GdPd3P in P4/nmm was studied in PBE+U, where its atomic volume equals 17.9 Å3/atom.

Within PBE, trigonal intermetallic AuCuSnBi in P3m1 (-1% biaxial strain in the (11-20) plane) is found to have an atomic volume of 22.8 Å3/atom.

monoclinic Al$_{6}$Sb$_{5}$As in Pm (+1.5% uniaxial strain along [100]) was studied in PBEsol, where its atomic volume equals 28.4 Å3/atom.

orthorhombic intermetallic LuYZrTa in Pmm2 (-0.75% biaxial strain in the (001) plane) was studied in PBEsol, where its atomic volume equals 23.3 Å3/atom.

LiCo2O4 in Imma was studied in r²SCAN, where its atomic volume equals 9.1 Å3/atom.

trigonal ordered In$_{0.5}$Al$_{0.5}$P in P3m1 was studied in PBE, where its atomic volume equals 23.5 Å3/atom.

Within SevenNet-0 (machine-learned potential), monoclinic LiSbS$_{2}$ in C2/c (+0.8% uniaxial strain along [010]) is found to have an atomic volume of 21.8 Å3/atom.

Within SCAN, Ir2Pd in I4/mmm (+0.8% biaxial strain in the (001) plane) is found to have an atomic volume of 14.1 Å3/atom.